Simulation summary

With HSE06+D3, we obtain for TiZn2ON2 (space group Cmc21, orthorhombic) a computed direct band gap of 3.47 eV, a crystal density of 5.20 g/cm^3 and an energy relative to competing phases of 48 meV atom⁻¹.
With r2SCAN+rVV10, we obtain for ThWB4 (space group Cmmm) an E_form of -0.57 eV atom⁻¹.
With r2SCAN, we obtain for the N_i defect in tetragonal WSi2 (space group I4/mmm, tetragonal) a binding energy Eb of one inserted N atom of -3.13 eV, a lattice volume expansion due to a single nitrogen interstitial of 10.0 Å³ and a net spin moment change of the simulation cell after inserting one nitrogen atom of 0.00 Bohr magnetons.
With r2SCAN, we obtain for the (11-20) surface of Al3ZnZr2 (space group R-3m, rhombohedral) a surface energy σ of 1.89 J/m2.
With r2SCAN, we obtain for GaCo4Fe7 (space group P-1, triclinic) a G of 97 GPa and an elastic modulus of 247 GPa.
Calculations on Bi2TeS2 (space group R3m, rhombohedral) with QSGW yield a lowest direct quasiparticle bandgap at the QSGW level of 1.35 eV.
With RPBE, we obtain for tetragonal double perovskite TaYBa2O6 a RPBE ΔE_ads(*H) of 0.43 eV.
Calculations on Ca2P2S6 (space group P21/c, monoclinic) with HSE06 yield a computed bandgap of 4.23 eV.
Calculations on cubic MoSrO3 (space group Pm-3m, cubic) with r2SCAN yield a crystal density of 6.07 g/cm^3, a cohesive energy of 5.83 eV atom⁻¹ and a DOS(EF) of 0.281 per eV per atom. In experiments on it, the density is 6.127 g/cm³ (cubic perovskite, theoretical density).
With r2SCAN, we obtain for SnMn8Sr8Na7H48 (space group Cm, monoclinic) a volume per atom of 11.2 Å^3/atom.
Calculations on Ge2Se3 (space group R-3m, rhombohedral) with r2SCAN yield a crystal density of 5.53 g/cm^3, an energy relative to competing phases of 109 meV atom⁻¹, a cohesive energy of 3.24 eV atom⁻¹ and a DOS(EF) of 0.47 per eV per atom.
Calculations on the (0001) surface of Au6Cu7 (space group R-3m, rhombohedral) with the study of adsorption in HSE06+D4 (starting from r2SCAN's structures) yield a HSE06-D4 Ead of H of -0.18 eV, a HSE06-D4 Ead of S of -0.96 eV and an E_ads(H) − E_ads(S) (HSE06+D4) of 0.78 eV.
With RPBE, we obtain for the (10-10) surface of Mn6ScSi6 (space group P6/mmm, hexagonal) a RPBE ΔE_ads(*H) of -0.43 eV, a RPBE ΔE_ads(*N) of -1.47 eV and a hydrogen adsorption energy minus nitrogen adsorption energy calculated with the RPBE functional of 1.046 eV.
Calculations on the (001) surface of SnInCuSe4 (space group I-4, tetragonal) with r2SCAN yield a surface energy σ of 0.48 J/m2.
With HSE06, we obtain for Cu2Se3 (space group C2/c, monoclinic) a magnetic moment of 0.00 Bohr magnetons per atom.
With r2SCAN, we obtain for interstitial O in Ti3N2 (space group R-3c) (remark: with one N atom pushed out of its site, with the framework broken) a binding energy Eb of one inserted O atom of 4.74 eV.